DFT results

At the DFT-PBEsol level, FeRh2Se4 [P-1] shows a formation energy of -0.4 eV/atom.
According to optB88-vdW, In2PAs [P-4m2] has a volume of 28 Å³/atom.
At the DFT-PBEsol level, TiCo7 [P-6m2] ((0001) in-plane biaxial strain of -0.75%) (remark: doubtful) shows a strain normal to the (0001) plane of 0.463 %.
According to DFT-r2SCAN, MgMoF6 [P-31c] ((0001) in-plane biaxial strain of -0.8%) has a largest spin moment on one atom of 1.288 μB, an energy relative to the unstrained cell of 0.300 meV/atom and a mean in-plane stress, positive in tension of -0.480 GPa.
According to DFT-HSE06, NbAlCo [P6_3/mmc] has a computed band gap of 0.0 eV.
According to optB88-vdW, Ti5Ru6Al [Immm] has a computed band gap of 0.0 eV.
According to HISS, CaLaGdCu6 [P6/mmm] has a magnetic moment of 0.9 μB/atom.
At the DFT-HSE06 level, Sc3Ta2N5O2 [I4/mmm] shows a computed band gap of 0.7 eV.
According to B3PW91, C2H2N2O [Pnma] has a computed smallest direct gap of 5.703 eV.
At the LAK level, Fe4SnC2Se [P-6m2] (in the unit cell of V4SnC2Se) shows a density of states within about 0.2 eV of the Fermi level of 0.495 states/eV per atom, a spin polarisation near the Fermi level of 3.04 % and a largest spin moment on one atom of 3.179 μB.
At the DFT-r2SCAN level, Cs2LiRhF6 [P-3m1] (-1% axial strain in the [11-20] direction) shows an energy relative to the unstrained cell of 0.369 meV/atom and a uniaxial stress, positive in tension of -0.426 GPa.
At the BLYP level, TiPt2CoGe2 [P-6m2] shows a density of states within about 0.2 eV of the Fermi level of 0.933 states/eV per atom, a spin polarisation near the Fermi level of -10.31 % and a largest spin moment on one atom of 0.462 μB.
According to DFT-r2SCAN, UNi2Al3 [P6/mmm] (remark: not the ground state) has a magnetic moment of 0.4 μB/atom.
At the rev-vdW-DF2 level, Ge2MnSe4 [C2/m] (parallel spins) shows a largest spin moment on one atom of 2.781 μB, a density of states within about 0.4 eV of the Fermi level of 0.451 states/eV per atom and a spin polarisation near the Fermi level of -20.94 %.
According to PET-OMAD-S (machine-learned potential), PtPdTe3Se [P3m1] has a volume of 23 Å³/atom.
At the MS-B86bl level, TaNb2MoS8 [P-6m2] (+4.5% [1-100] uniaxial strain, lateral dimensions fixed) shows a density of states within about 0.4 eV of the Fermi level of 0.522 states/eV per atom.